First-principles data

Calculations on an As vacancy near the interface of Al2O3 on As-terminated In0.5Ga0.5As(001) (3.8 Å into the In0.5Ga0.5As from interface 1, the upper As-terminated (001) face of In0.5Ga0.5As against Al2O3, at a site bonded to 2 Ga + 2 In) with HISS (remark: one site in one model; a metastable level in HSE06; includes a wider rearrangement of the stack; the same calculation in HSE06 missed its lab check) yield an E_t − E_v (+1/0), In₀.₅Ga₀.₅As of 0.80 eV.